Crystal & System & Functional & Remark & O K-edge XANES peak height (absolute cross section, peak 1 of 4) [Mb] & X-ray absorption cross-section σ at the 2nd of 4 O K-edge peaks [Mb] & σ_abs at the 3rd of 4 O K-edge peaks [Mb] & O K-edge absorption cross section at the 4th of 4 peaks [Mb] \\
\hline
amorphous InGaZnO4 (cooled at 270 K/ps) & O atom (neighbours Zn at 1.88 Å (which has 4 O), Zn at 1.92 Å (4 O), Zn at 1.98 Å (4 O), Zn at 2.14 Å (5 O); 3.51 Å from the defect) at an O vacancy (charge 0; the missing O was bonded to 1 In, 1 Ga and 2 Zn; nearest metals Zn at 1.7 Å, Zn at 1.7 Å, Ga at 1.7 Å, In at 2.4 Å and In at 3.4 Å), 1 eV broadening, energy scale calibrated to ZnO's measured peak & r2SCAN with half a core hole & not checked against measurements; a learned potential made the glass; includes a lasting rearrangement of the glass & 1.18 & 0.98 & 0.72 & 0.57 \\